Gd<sub>2</sub>OsB<sub>6</sub> in Pmma, No. 51 by PBE → compression modulus 201 GPa
Li4Al3H13 in I-43m by r2SCAN → V/N 12 A^3/atom
NaMo<sub>2</sub>O<sub>4</sub> in P-1, No. 2 by r2SCAN → ε<sub>∞</sub> (r2SCAN) 10.11
Ni<sub>3</sub>Bi<sub>2</sub>S<sub>2</sub> in Imma, No. 74, without spin polarization by r2SCAN → crystal density 8.63 g cm⁻³, atomization energy per atom 3.74 eV atom⁻¹, density of states at the Fermi energy 0.42 per eV per atom; vs expt.: Ni3Bi2S2 (parkerite, Pmc21): density 8.4 g/cm³